HSE predicts that the hafnium-vacancy pair (Hf_Al–V_Al) in theta-alumina (charge 0, spin 1, on the Al site with 4 O at a mean 1.77 Å and the Al site with 4 O at a mean 1.77 Å, about Cs symmetry, nucleus: O with 2 Al at 1.79 to 1.89 Å, with the most spin, mean of 2 alike) (remark: the ground state is unsure) has a principal ¹⁷O hyperfine value (smallest in size) of 37.4 MHz, a principal ¹⁷O hyperfine value (middle in size) of 37.7 MHz, a principal ¹⁷O hyperfine value (largest in size) of -154 MHz and a core-polarization part of the isotropic ¹⁷O hyperfine coupling of 53.4 MHz.